{"formula": "Ru", "sg": "P63/mmc", "case": "Si-Cl pair (Si on Ru's site and Cl off-centre on a vacant Ru site), 96-site supercell, 3.21 Å apart, on lattice sites 2.71 Å apart, sharing no host neighbours, Cl beside 4 Ru", "xc": "RPBE on rescaled r2SCAN geometries", "remark": "the same calculation in r2SCAN missed its lab check on indium's pairs in Cu and Ag; may include binding to the vacancy beside Cl; the interaction reaches far, so further shells and periodic images may matter", "E_bind (> 0 attractive, < 0 repulsive) [eV]": 0.188}
{"formula": "cubic Mo (molybdenum)", "sg": "Im-3m, #229", "case": "complex of an interstitial H atom and a substitutional P_Mo defect, pair at 2.08 Å in a cell of 108 lattice sites, no bridging host atoms, 3 Mo in the first shell of H", "xc": "PBEsol on rescaled r2SCAN geometries", "remark": "not checked against measurements", "E_bind (> 0 attractive, < 0 repulsive) [eV]": -0.086}